Calculated properties

In₄GaP₄Sb (Imm2), (100) slab, film 6.3 angstroms in thickness by HSE → calculated bandgap energy 0.4 eV
Zr₂Ni₃ (Cmce) by GGA-PBEsol → mean atomic volume 15 Å^3/atom
Sr₃PbTe₄ (P4/mmm), (110) slab, film 9.8 angstroms in thickness by r²SCAN+rVV10 → γ_surf 0.4 J/m²
Ta₂W₂MoS₁₀, neutral missing Ta atom (VTa) (site 1 of 2) in a sheet, simulation box of 30 atoms by r²SCAN+rVV10 → WF 5.9 eV
potassium nitrite (P2₁/c) by DFT-LDA → calculated min. direct gap 2.659 eV
TiVO4 (P212121) by optB88-vdW → magnetic moment per atom 0.2 Bohr magnetons per atom
PdAl₃ (Pnma), (100) slab, film 6.7 angstroms in thickness by r²SCAN → γ_surf 1.1 J/m²
MnNiSn (P6₃/mmc), (101̄0) slab, film 11.2 angstroms in thickness by MACE-MPA-0 (machine-learned potential) → γ_surf 1.3 J/m²